DFT results

Within TASK, the C interstitial near the SiO2/4H-SiC(1-100) interface (in a-SiO2, 1.0 Å from interface 2, bonded to 1 C + 3 Si for q = +2 and 1 C + 2 Si for q = -2) (remark: one site in one model; one charge is only metastable; includes a wider rearrangement of the stack; the defect moves or rebonds away from this site; not converged with the cell's size; the same calculation in HSE06 missed its lab check) is found to have a thermodynamic charge-state transition energy (+1/0) measured from the valence band top of 4H-SiC of -0.16 eV and a thermodynamic charge-state transition energy (0/-1) measured from the valence band top of 4H-SiC of 3.79 eV.